Calculated properties

[PBEsol (partly with r2SCAN force constants) + T-matrix and Boltzmann transport] 3C-CSi in F-43m, Si-site Rh (Rh_{Si}), +1 charge state, excluding phonon scattering by free carriers (remark: the same calculation in r2SCAN missed its lab check on dopants that give free carriers; the defect's scattering is probably a little low; may not be converged in the phonon mesh; rough, as it's largely extrapolated to long waves; from a small supercell, whose images affect the defect strongly): phonon heat conductivity for 1 × 10²¹ defects per cubic centimeter at 300 K = 69.1 W/m·K